| crystal | case | method | remark | height of the middle anion above the metals' mean at s = 0.35 Å [Å] | height of the middle anion above the metals' mean at s = 0.71 Å [Å] | height of the middle anion above the metals' mean at s = 1.07 Å [Å] | height of the middle anion above the metals' mean at s = 1.43 Å [Å] | height of the middle anion above the metals' mean at s = 1.8 Å [Å] | height of the middle anion above the metals' mean at s = 2.16 Å [Å] |
|---|---|---|---|---|---|---|---|---|---|
| α-In2Se3-type AlInSe3 monolayer ordered Se-Al-Se-In-Se upward | polar form with its fourfold metal at the bottom, uniform polarization reversal at fixed lattice, starting from fourfold metal below and sixfold above, s = path length over all atoms | r²SCAN+rVV10 | not checked against measurements | 0.27 | 0.24 | 0.19 | 0.13 | 0.06 | -0.02 |